Computed values

Formula, System, Method, Remark, Peak retarding force on the recoiling oxygen atom [eV/Å], Upward shift of the oxygen atom where the force is largest [angstrom], Polar emission angle as the O comes clear of the surface [degrees], Kinetic energy of O parallel to the surface at the moment of escape [eV], Slab kinetic energy as the O atom clears the surface [eV], Greatest atomic displacement in the substrate at the instant the recoiling O escapes [angstrom]
clean amorphous HfO2 surface, "recoil ejection of O from the surface, 11.13 eV O recoil perpendicular to and away from the surface, site 1.21 Å below the outermost atom, 3 O–Hf surface bonds, cell area 1.19 nm², 0 K, one run", r²SCAN molecular dynamics, a learned potential made the glass, 6.00, 1.07, 50, 0.67, 0.37, 0.33